| Formula | Case | Theory | Remark | Ir 4f7/2 binding energy (referenced to the Fermi level, calibrated to one measured line) [eV] | Ir 4f7/2 chemical shift referenced to the substrate's own Ir 4f7/2 line [eV] |
|---|---|---|---|---|---|
| Ir(111) with a quarter monolayer of O adsorbed at fcc hollows in a (2×2) pattern | surface Ir atom (bonded to 9 Ir, and to 2 Si of the adsorbate; 1.3 Å below the adsorbate-free surface's top heavy atom) beside reacted Si2H6 (split into HOSi (with O from the slab, on Ir), 4 × H (on Ir) and SiH (on Ir and O)), coverage 0.98 per nm² | PBEsol ΔSCF on r²SCAN+rVV10 geometries | its lab check passed, but had no case like this; other products may be lower | 60.39 | -0.42 |